Computed values

one NH3 molecule on free-standing monolayer h-BN with a 13-atom hole (the three rings about one B) whose 9 rim atoms each carry one H
functional: RPBE-D3(0) on r²SCAN+rVV10 geometries
remark: r2SCAN+rVV10 missed its lab check on the few such cases measured; partly strain, at r2SCAN+rVV10's lattice constant; only a gas that has settled in a well meets a barrier
energy relative to the free gas (at the transition state for passing through): -0.294 eV